Calculations on rhombohedral Al₂AsSb [#160] with LDA yield a harmonic mean of the directional hole effective masses of 0.193 mₑ. Calculations on trigonal Au₆MgSc [#164] (2 + 2 superlattice) with MACE-MPA-0 (machine-learned potential) yield a mean atomic volume of 18.2 A^3/atom. Calculations on AgYTe2 [I-42d] with PET-OMat-S (machine-learned potential) yield a mean atomic volume of 37.6 A^3/atom. Calculations on orthorhombic SSeTi₂ [#26] (1 + 1 superlattice) with LDA yield a calculated electronic band gap of 0.00 eV.